First-principles data

crystal	symmetry	system	method	electronic DOS in a window of about ±0.4 eV centered on the Fermi energy [states/eV per atom]
cubic HfB$_{12}$	Fm$\bar{3}$m	-	PBEsol	0.098
rhombohedral ZnWF$_{6}$	R$\bar{3}$	neutral W vacancy, calculated in a cell of 32 atoms	GAM	0.627